Simulation summary

Task: estimate the BEEF-vdW result for a neutral N interstitial in Sr2Cu3Al6 in P31m (33-atom cell, from the pure elements) (remark: doubtful: it includes the strain energy of another functional's geometry).
Answer: defect formation energy -1.00 eV

Task: estimate the HSE06 hybrid DFT result for Bi substituting for Sn (site 1 of 3) in Sn3Ge5 in Pmm2 (1 in 12).
Answer: ΔE_sub 0.99 eV

Q: What does vdW-DF-cx give for Cl substituting for C in Mo2GaC MAX phase in P63/mmc (1 in 8)?
A: The DOS near EF (about ±0.4 eV) is 0.570 states/eV per atom.

Task: estimate the GGA-PBEsol result for orthorhombic Nb2TiVS2O6 in Amm2, orthorhombic.
Answer: volume per atom 12.5 Å³ per atom

Task: estimate the GGA-PBEsol result for monoclinic AgS2 in P2/c, monoclinic.
Answer: theoretical widest band gap in the vicinity of the Fermi level 0.393 eV and theoretical energy gap between occupied and unoccupied states 0.000 eV

Q: What does r²SCAN+D3(BJ) give for silicon substituting for aluminum (Si_{Al}) (site 4 of 4) in trigonal InAl2PAs2 in P3m1, trigonal (site fraction 1/16) (remark: doubtful: the moment doesn't fit the electron count, so bands are partly filled on this k-mesh)?
A: The net spin magnetization integrated over the cell is 0.556 Bohr magnetons and the maximum local spin moment is 0.101 Bohr magnetons.

Q: What does HSEsol give for a (110)-oriented monoclinic CaLaCuTe3 surface in P2_1/m, monoclinic (7.7 Å thick)?
A: The theoretical direct band gap is 1.942 eV.

Q: What does r²SCAN+D3(BJ)-ATM give for a neutral titanium monovacancy (V_{Ti}) (site 3 of 3) in monoclinic Zr5Ti3N8 in P2/m, monoclinic (supercell of 32 atoms)?
A: The DOS near EF (about ±0.4 eV) is 0.322 states/eV per atom.

Q: What does HSE12s give for the (10-10) surface of PdNi5 in P-62m (11.3 Å film)?
A: The magnetic moment is 0.84 μB/atom.

Task: estimate the r2SCAN meta-GGA result for RbKMg2BiSb in Imm2.
Answer: compression modulus 22 GPa

Q: What does MACE-MPA-0 (machine-learned potential) give for a (10-10)-oriented trigonal Ti2Ru3Ga surface in P-3m1, trigonal (3.7 Å thick)?
A: The specific surface energy is 2.47 J/m^2.

Task: estimate the rVV10 result for trigonal HfZrVS6 in P312, trigonal.
Answer: compression modulus 41 GPa

Task: estimate the r2SCAN meta-GGA result for the neutral oxygen interstitial (O_{i}) in cubic Sc3Ga in Pm-3m, cubic (supercell of 32 atoms).
Answer: DOS near EF (about ±0.4 eV) 1.193 states/eV per atom

Task: estimate the r2SCAN meta-GGA result for the (100) surface of NiAs-type IrSn in P63/mmc (10.0 Å film).
Answer: vacuum work function 4.71 eV

Task: estimate the GGA-PBEsol result for tetragonal SrMnSi in P4/nmm, tetragonal.
Answer: formation energy from the elements -0.31 eV/atom

Q: What does HSE06 hybrid DFT give for Cd substituting for Zn (next to 4 Te) in HgZnSeTe in P-4m2 (1 in 8)?
A: The theoretical widest band gap in the vicinity of the Fermi level is 0.690 eV and the theoretical energy gap between occupied and unoccupied states is 0.690 eV.

Q: What does PBEsol+D3 give for a (100)-oriented tetragonal SrTe2 surface in I4/mcm, tetragonal (6.9 Å thick)?
A: The electron affinity is 3.95 eV.

Measurements on Si0.5Ge0.5 (alloy, amorphous) find an optical gap of 1.43 eV (film, hydrogenated a-Si,Ge:H, about 50 at.% Ge, magnetron sputtered, Tauc plot).
Q: What does r2SCAN meta-GGA give for antimony substituting for silicon (Sb_{Si}) in orthorhombic SiGe in Pmma, orthorhombic (site fraction 1/16)?
A: The theoretical widest band gap in the vicinity of the Fermi level is 0.581 eV and the theoretical energy gap between occupied and unoccupied states is 0.000 eV.

Q: What does HSE06+D3 give for CdI2-type VBr2 (remark: not the ground state)?
A: The theoretical Eg is 3.85 eV.

Q: What does HSE12 give for the (10-11) surface of GaGeSb in R-3m (14.5 Å film)?
A: The theoretical Eg is 0.00 eV.

Task: estimate the HSE06 hybrid DFT result for YAu2Si2 in I4/mmm.
Answer: DOS near EF (about ±0.4 eV) 0.206 states/eV per atom

Q: What does rev-vdW-DF2 give for phosphorus substituting for tin (P_{Sn}) in cubic antiperovskite Ca3SnO (site fraction 1/8) (remark: doubtful)?
A: The net spin magnetization integrated over the cell is 0.001 Bohr magnetons and the maximum local spin moment is 0.000 Bohr magnetons.

Q: What does MS-B86bl give for orthorhombic Co3PdNi in Cmcm, orthorhombic?
A: The DOS near EF (about ±0.2 eV) is 0.746 states/eV per atom, the near-EF spin polarization is -59.99 % and the maximum local spin moment is 1.906 Bohr magnetons.

Task: estimate the r2SCAN meta-GGA result for trigonal Ni2Au3CuSn6 in P-31m, trigonal.
Answer: a 7.193 Å and c-axis length 5.324 Å